amorphous In-Zn-O with In:Zn = 2:1, In atom (bonded to 6 O; to 5 O without the defect; 3.40 Å from the defect) at an O vacancy holding one H (charge +1; as H on metal; the missing O was bonded to 1 In and 2 Zn; nearest metals Zn at 1.9 Å, In at 1.9 Å, Zn at 2.4 Å, In at 3.4 Å and In at 3.5 Å) by HSE06 on r²SCAN geometries (remark: such values missed their lab check, which had only other elements; a learned potential made the glass) → ¹¹⁵In NQCC (C_Q) -274 MHz